Computed values

m-Hf0.5Zr0.5O2 (001) slab in vacuum (P21/c, 8 cation layers), Hf and Zr in alternate planes, bare
functional: r2SCAN+rVV10
remark: this method missed its lab check
(d_7,8 − d_bulk)/d_bulk for cation planes numbered from the face with higher E_vac: 1.5 %

a free-standing (101) film of 8 cation layers cut from polar orthorhombic (Pca21) ZrO2, polar axis c, with 3 HCl taken up on each face per 37 Å² cell
functional: r2SCAN+rVV10
remark: not checked against measurements; it may have no barrier to the lower form; only metastable
(d_7,8 − d_bulk)/d_bulk for cation planes numbered from the +P face: 5.0 %